- NaBaInGa2P4 (P-42m): DFT-LDA (remark: doubtful: it includes the strain energy of another functional's geometry) energy of mixing from NaBaIn3P4 and NaBaGa3P4 in the P-43m structure -17.04 meV/atom
- NaBaIn₂GaP₄ (P4̄2m): rSCAN (remark: doubtful: it includes the strain energy of another functional's geometry) energy of mixing from NaBaIn3P4 and NaBaGa3P4 in the P-43m structure -13.59 meV/atom